First-principles data

* LuScNb2O8 (Cm, no. 8): MACE-MPA-0 (machine-learned potential) isotropic shear modulus μ (Hill approximation) 44.58 GPa, Young's modulus E in the Hill approximation 120.2 GPa, Poisson's ratio (Hill) 0.348, polycrystalline longitudinal sound velocity 6.181 km/s, polycrystalline shear wave velocity 2.984 km/s, Debye temperature ΘD from the average sound velocity 407.2 K
* Sc2HfN3 (I4/mmm, no. 139): SevenNet-l3i5 (machine-learned potential) isotropic shear modulus μ (Hill approximation) 137.3 GPa, Young's modulus E in the Hill approximation 343.5 GPa, c11 398.0 GPa, c12 154.8 GPa, c13 122.6 GPa, c33 472.3 GPa